DFT results

formula & space group & case & theory & remark & ideal shear strength τ_max (first peak of true stress vs. strain) [GPa] & theoretical strength as a fraction of the shear modulus (τ_th/μ) \\
\hline
platinum cobalt oxide (PtCoO2) & R-3m & delafossite structure, in shear on (0001) along [0-110], other stresses relaxed & r²SCAN & this method missed its lab check; run without spin, though a magnetic state lies lower at the highest stress & 35.5 & 0.416 \\